Computed values

Calculations on an extra O atom in amorphous Hf41Si11N48 (in one cell, at the highest saddle of the easiest endless path, with nearby atoms Si 1.90, Hf 2.02, Hf 2.15 Å away, without zero-point energy) with RPBE on rescaled r2SCAN geometries (remark: not checked against measurements; the glass itself settled at a saddle, which makes this unsure; for H in metallic glasses such barriers are mostly above the measured ones; a learned potential made the glass) yield a permeation activation energy EP per atom relative to O2 gas in its triplet state of -2.04 eV.
Calculations on an extra O atom in amorphous Ni60Nb40 (in one cell, at the highest saddle of the easiest endless path, with nearby atoms Nb 1.96, Ni 1.97, Nb 2.01, Ni 2.09, Nb 2.19 Å away, without zero-point energy) with PBEsol on rescaled r2SCAN geometries (remark: not checked against measurements; for H in metallic glasses such barriers are mostly above the measured ones; a learned potential made the glass) yield a permeation activation energy EP per atom relative to O2 gas in its triplet state of -1.72 eV and a diffusion energy barrier of 1.87 eV.
Calculations on an added nitrogen atom in amorphous Mo2C (ZPE-uncorrected, 1.87, 1.98 and 2.05 Å from nearby molybdenum atoms, at the highest TS of one cell's lowest-barrier percolating path) with PBEsol on rescaled r2SCAN geometries (remark: not checked against measurements; a saddle's energy may be too low, if the glass itself settled; for H in metallic glasses such barriers are mostly above the measured ones; a learned potential made the glass) yield an Ea for permeation from N2(g) per atom of 1.30 eV.
Calculations on an added carbon atom in amorphous Ti47N33O20 (in one cell, at the highest saddle of the easiest endless path, with nearby atoms N 1.83, Ti 1.95, Ti 1.96, Ti 2.11, Ti 2.13 Å away, without zero-point energy) with RPBE on rescaled r2SCAN geometries (remark: not checked against measurements; an unconverged hop may be higher; the chain of hops may not join up in DFT; for H in metallic glasses such barriers are mostly above the measured ones; a learned potential made the glass) yield an apparent activation energy of permeation per atom, diamond reference of 3.17 eV.
With r2SCAN, we obtain for an added oxygen atom in amorphous TaB2 (in one cell, at the highest saddle of the easiest endless path, with nearby atoms Ta 1.98, Ta 2.00, Ta 2.04, B 2.07, B 2.10 Å away, without zero-point energy) (remark: not checked against measurements; a saddle's energy may be too low, if the glass itself settled; for H in metallic glasses such barriers are mostly above the measured ones; a learned potential made the glass) a permeation activation energy EP per atom relative to O2 gas in its triplet state of 0.59 eV.
With r2SCAN, we obtain for an added carbon atom in amorphous Ta75Si25 (in one cell, at the highest saddle of the easiest endless path, with nearby atoms Ta 2.02, Ta 2.05, Ta 2.11, Ta 2.30, Ta 2.33 Å away, without zero-point energy) (remark: not checked against measurements; for H in metallic glasses such barriers are mostly above the measured ones; a learned potential made the glass) an apparent activation energy of permeation per atom, diamond reference of 0.60 eV.
With PBEsol on rescaled r2SCAN geometries, we obtain for an added oxygen atom in amorphous Ru46W28N26 (averaged over structural models, ZPE neglected) (remark: not checked against measurements; leaves out a cell with no converged saddle; for H in metallic glasses such barriers are mostly above the measured ones; a learned potential made the glass) a permeation activation energy EP per atom relative to O2 gas in its triplet state of -0.11 eV.
Calculations on an added bromine atom in amorphous Ta36Si14N50 (in one cell, at the highest saddle of the easiest endless path, with nearby atoms Si 2.23, Si 2.27, Ta 2.72, Ta 2.88, Ta 3.35, Ta 3.38, Ta 3.40 Å away, without zero-point energy) with r2SCAN (remark: not checked against measurements; one hop may have a higher saddle; an unconverged hop may be higher; for H in metallic glasses such barriers are mostly above the measured ones; a learned potential made the glass) yield an Ea for permeation from Br2(g) per atom of 3.91 eV.
With RPBE on rescaled r2SCAN geometries, we obtain for an extra H atom in amorphous W2C (mean over cells, without zero-point energy) (remark: not checked against measurements; for H in metallic glasses such barriers are mostly above the measured ones; a learned potential made the glass) an Ea for permeation from H2(g) per atom of 0.93 eV and a diffusion energy barrier of 0.86 eV.
With r2SCAN, we obtain for an extra F atom in amorphous W36Si14N50 (mean over cells, without zero-point energy) (remark: not checked against measurements; a cell of the glass isn't fully settled; the settled glass's own saddles weren't calculated, which makes the barrier unsure; an unconverged hop may be higher; for H in metallic glasses such barriers are mostly above the measured ones; a learned potential made the glass) an Ea for permeation from F2(g) per atom of -0.61 eV.
Calculations on an added carbon atom in amorphous Ti35Si22N43 (averaged over structural models, ZPE neglected) with RPBE on rescaled r2SCAN geometries (remark: not checked against measurements; a cell of the glass isn't fully settled; the settled glass's own saddles weren't calculated, which makes the barrier unsure; for H in metallic glasses such barriers are mostly above the measured ones; a learned potential made the glass) yield an apparent activation energy of permeation per atom, diamond reference of 2.26 eV.
Calculations on an extra He atom in amorphous WN (in one cell, at the highest saddle of the easiest endless path, with nearby atoms W 1.76, N 1.79, N 2.05 Å away, without zero-point energy) with PBEsol on rescaled r2SCAN geometries (remark: not checked against measurements; for H in metallic glasses such barriers are mostly above the measured ones; a learned potential made the glass) yield an apparent activation energy of He permeation per atom, gas-phase reference of 3.93 eV and a diffusion energy barrier of 3.07 eV.
Calculations on an added sulfur atom in amorphous Ti37Al27C36 (in one cell, at the highest saddle of the easiest endless path, with nearby atoms Al 2.24, Al 2.25, Al 2.35, Ti 3.14, Ti 3.14, Ti 3.28 Å away, without zero-point energy) with RPBE on rescaled r2SCAN geometries (remark: not checked against measurements; a cell of the glass isn't fully settled; the settled glass's own saddles weren't calculated, which makes the barrier unsure; for H in metallic glasses such barriers are mostly above the measured ones; a learned potential made the glass) yield a permeation activation energy EP per atom relative to S2 gas in its triplet state of 0.24 eV.
Calculations on an added fluorine atom in amorphous Al60Ti40 (in one cell, at the highest saddle of the easiest endless path, with nearby atoms Al 1.84, Ti 2.12, Al 2.20 Å away, without zero-point energy) with PBEsol on rescaled r2SCAN geometries (remark: not checked against measurements; for H in metallic glasses such barriers are mostly above the measured ones; a learned potential made the glass) yield an Ea for permeation from F2(g) per atom of -2.13 eV and a diffusion energy barrier of 1.36 eV.
Calculations on an added oxygen atom in amorphous Ta39Al14N47 (one cell, highest saddle on the easiest endless route, nearby Ta at 2.01, 2.03, 2.11, 2.45 Å, excluding ZPE) with RPBE on rescaled r2SCAN geometries (remark: not checked against measurements; a lower path may have been missed; for H in metallic glasses such barriers are mostly above the measured ones; a learned potential made the glass) yield a permeation activation energy EP per atom relative to O2 gas in its triplet state of -1.02 eV.
Calculations on an added hydrogen atom in amorphous W4N (ZPE-uncorrected, 1.85, 1.87 and 1.88 Å from nearby tungsten atoms, at the highest TS of one cell's lowest-barrier percolating path) with r2SCAN (remark: not checked against measurements; for H in metallic glasses such barriers are mostly above the measured ones; a learned potential made the glass) yield an Ea for permeation from H2(g) per atom of 0.57 eV and a diffusion energy barrier of 0.84 eV.
With r2SCAN, we obtain for an added oxygen atom in amorphous Ru50Ti50 (in one cell, at the highest saddle of the easiest endless path, with nearby atoms Ti 1.91, Ti 1.96, Ti 2.04, Ru 2.13 Å away, without zero-point energy) (remark: not checked against measurements; for H in metallic glasses such barriers are mostly above the measured ones; a learned potential made the glass) a permeation activation energy EP per atom relative to O2 gas in its triplet state of -2.87 eV and a diffusion energy barrier of 1.63 eV.
Calculations on an added nitrogen atom in amorphous Ta50N32O18 (averaged over structural models, ZPE neglected) with RPBE on rescaled r2SCAN geometries (remark: not checked against measurements; a cell of the glass isn't fully settled; the settled glass's own saddles weren't calculated, which makes the barrier unsure; an unconverged hop may be higher; exchange with the host's own atoms wasn't searched, and may be easier; for H in metallic glasses such barriers are mostly above the measured ones; a learned potential made the glass) yield an Ea for permeation from N2(g) per atom of 0.69 eV.
With PBEsol on rescaled r2SCAN geometries, we obtain for an extra O atom in amorphous Cu50Zr50 (in one cell, at the highest saddle of the easiest endless path, with nearby atoms Zr 2.11, Zr 2.13, Cu 2.17, Zr 2.28, Zr 2.38 Å away, without zero-point energy) (remark: not checked against measurements; for H in metallic glasses such barriers are mostly above the measured ones; a learned potential made the glass) a permeation activation energy EP per atom relative to O2 gas in its triplet state of -4.08 eV and a diffusion energy barrier of 1.59 eV.